Q: What does hybrid DFT (HSE06) give for K2ZrCl4Br2 in I4/m?
A: The mean atomic volume is 31.8 Å³ per atom.

Q: What does N12 give for Al$_{3}$MnZr$_{3}$Si$_{2}$(10$\bar{1}$0) surface in P$\bar{6}$2m, No. 189 (slab thickness = 22.7 Å)?
A: The WF is 3.41 eV.